Task: estimate the LAK on r²SCAN geometries result for an O atom (bonded to 1 In, 1 Ga and 1 Zn at 1.82 to 2.10 Å) in amorphous 4:1:1 indium-gallium-zinc oxide (quenched structure 5, no defects) (remark: such values missed their lab check; a learned potential made the glass).
Answer: ¹⁷O NMR quadrupolar coupling parameter C_Q 4.42 MHz

Q: What does r²SCAN give for an O atom (bonded to 1 In and 2 Ga; 2.66 Å from the defect) at an O vacancy (charge 0; the missing O was bonded to 3 Ga; nearest metals Ga at 1.5 Å, In at 2.2 Å, Ga at 2.8 Å, Ga at 2.9 Å and Ga at 3.4 Å) in a-InGaO (In:Ga = 1:2) (remark: such values missed their lab check; a learned potential made the glass)?
A: The ¹⁷O NMR quadrupolar coupling parameter C_Q is 4.88 MHz and the η (EFG) is 0.83.

Task: estimate the LAK on r²SCAN geometries result for an O atom (bonded to 4 Zn; 3.65 Å from the defect) at an O vacancy (charge +2; the missing O was bonded to 4 Zn; nearest metals Zn at 1.7 Å, Zn at 2.4 Å, Zn at 2.7 Å, Zn at 2.9 Å and In at 3.1 Å) in a-InZnO (In:Zn = 1:5) (remark: such values missed their lab check; a learned potential made the glass; includes a lasting rearrangement of the glass; the sign means little, as η is near 1).
Answer: ¹⁷O NMR quadrupolar coupling parameter C_Q 1.56 MHz

Q: What does LAK on r²SCAN geometries give for an O atom (bonded to 3 Ga; 3.64 Å from the defect) at an O vacancy holding one H (charge +1; as H on metal; the missing O was bonded to 3 Ga; nearest metals Ga at 1.9 Å, Ga at 2.2 Å, Ga at 2.6 Å, Ga at 2.7 Å and Ga at 2.9 Å) in a-Ga2O3 (remark: such values missed their lab check; a learned potential made the glass)?
A: The ¹⁷O NMR quadrupolar coupling parameter C_Q is 4.49 MHz.

Task: estimate the r²SCAN result for an O atom (bonded to 4 In; 3.46 Å from the defect) at interstitial H (charge +1; as a hydroxyl; nearest metals In at 2.6 Å, In at 2.7 Å, In at 2.7 Å, Ga at 2.8 Å and In at 3.0 Å) in amorphous In-Ga-Zn oxide (In:Ga:Zn = 3:2:1) (remark: such values missed their lab check; a learned potential made the glass).
Answer: ¹⁷O NMR quadrupolar coupling parameter C_Q 2.88 MHz and η (EFG) 0.15

Task: estimate the LAK on r²SCAN geometries result for an O atom (bonded to 4 In at 2.11 to 2.52 Å) in amorphous 3:1:1 indium-gallium-zinc oxide (quenched structure 8, no defects) (remark: such values missed their lab check; a learned potential made the glass).
Answer: ¹⁷O NMR quadrupolar coupling parameter C_Q 2.86 MHz

Q: What does HSE06 on r²SCAN geometries give for an O atom (neighbours Ga at 1.86 Å (which has 4 O), In at 2.13 Å (4 O), In at 2.19 Å (5 O); 1.49 Å from the defect) at an O vacancy (charge +2; the missing O was bonded to 2 In and 1 Ga; nearest metals Ga at 1.8 Å, In at 2.4 Å, In at 2.6 Å, Zn at 3.2 Å and In at 3.5 Å) in amorphous 5:1:6 indium-gallium-zinc oxide (remark: such values missed their lab check; a learned potential made the glass)?
A: The ¹⁷O NMR quadrupolar coupling parameter C_Q is 6.14 MHz and the η (EFG) is 0.28.

Q: What does LAK on r²SCAN geometries give for an O atom (bonded to 3 In; 3.96 Å from the defect) at an O vacancy holding two H (charge 0; as two H on metals; the missing O was bonded to 4 In; nearest metals In at 2.1 Å, In at 2.2 Å, In at 2.4 Å, In at 2.9 Å and In at 3.9 Å) in a-In2O3 (remark: such values missed their lab check; a learned potential made the glass)?
A: The ¹⁷O NMR quadrupolar coupling parameter C_Q is 4.46 MHz.

Task: estimate the r²SCAN result for an O atom (bonded to 3 In; 2.70 Å from the defect) at interstitial H (charge -1; as a hydroxyl; nearest metals Ga at 2.6 Å, In at 2.7 Å, In at 2.9 Å, In at 2.9 Å and Ga at 2.9 Å) in amorphous In-Ga oxide (In:Ga = 1:1) (remark: such values missed their lab check; a learned potential made the glass; metals trap two of the electrons, and in HSE06 such forms are almost never as stable as charge +1).
Answer: ¹⁷O NMR quadrupolar coupling parameter C_Q -3.90 MHz and η (EFG) 0.69

Task: estimate the LAK on r²SCAN geometries result for an O atom (neighbours Zn at 2.04 Å (which has 5 O), In at 2.10 Å (5 O), In at 2.18 Å (5 O), In at 2.28 Å (5 O); 2.36 Å from the defect) at an O vacancy (charge +2; the missing O was bonded to 4 In; nearest metals In at 2.3 Å, In at 2.4 Å, In at 2.5 Å, In at 2.6 Å and Ga at 3.5 Å) in amorphous In-Ga-Zn oxide (In:Ga:Zn = 3:1:2) (remark: such values missed their lab check; a learned potential made the glass).
Answer: ¹⁷O NMR quadrupolar coupling parameter C_Q 3.74 MHz and η (EFG) 0.56

Q: What does HSE06 on r²SCAN geometries give for an O atom (bonded to 1 Ga and 3 Zn; 3.98 Å from the defect) at interstitial H (charge +1; as a hydroxyl; nearest metals Zn at 2.4 Å, Ga at 2.4 Å, Ga at 2.6 Å, Zn at 2.6 Å and Ga at 2.8 Å) in a-GaZnO (Ga:Zn = 2:1) (remark: such values missed their lab check; a learned potential made the glass; includes a lasting rearrangement of the glass)?
A: The ¹⁷O NMR quadrupolar coupling parameter C_Q is -1.45 MHz.

Task: estimate the LAK on r²SCAN geometries result for an O atom (bonded to 1 In, 1 Ga and 1 Zn at 1.83 to 2.17 Å) in amorphous 1:3:2 indium-gallium-zinc oxide (quenched structure 6, no defects) (remark: such values missed their lab check; a learned potential made the glass).
Answer: ¹⁷O NMR quadrupolar coupling parameter C_Q 4.94 MHz